First-principles data

Formula  Space group  Method  ΔHf [eV per atom]
Ti2FeRu3Rh2B2  P2/m, No. 10  r2SCAN  -0.6
Cu2MgGeSe4  I-42m  HSE06+D3  -0.6
La2AgP2O  C2/m, No. 12  r2SCAN  -1.9
TlAl15As16S48  Cm  optB86b-vdW  -0.6